Computed values

When cubic CaSiO3 perovskite (Pm-3m) is calculated with a calculation of effective masses (r²SCAN on HSE06's structure, without spin-orbit coupling), the ⟨m_h*⟩ is 1.52 m₀, the conduction-band density of states effective mass is 0.39 m₀, the m*_e along the lightest axis is 0.40 m₀, the m*_e along the heaviest axis is 0.40 m₀, the energy of the next band above the CBM at the same k-point, relative to the CBM is 0.77 eV and the m*_DOS,h is 3.91 m₀.